SevenNet-0 (machine-learned potential) gives BaSrPt in P3m1 a formation energy of -0.7 eV per atom. rVV10 predicts that As<sub>S</sub> (site 2 of 5) in Nb<sub>2</sub>S<sub>5</sub>Se<sub>3</sub>W<sub>2</sub> in Pm, no. 6 (1 out of 10) has a density of states within about 0.4 eV of the Fermi level of 0.576 states/eV per atom. HSE06 predicts that a (10-11)-oriented surface of ordered Sn<sub>0.5</sub>Ge<sub>0.5</sub> in P6<sub>3</sub>/mmc, no. 194 (hydrogen-terminated film, 10.9 Å thick) has an electron affinity of 3.6 eV. HSE06 predicts that Si substituting for O in ilmenite-type ZnTiO3 in R-3 (1 in 24) (remark: doubtful: the cells may differ in a second way, such as a distortion that only some of them made, so their differences needn't come from the stated change) has a lattice constant a of 5.232 Å, a lattice constant c of 14.92 Å, a mean distance from the doped site to its 4 nearest neighbours of 2.262 Å and a change in volume per atom of 9.582 %.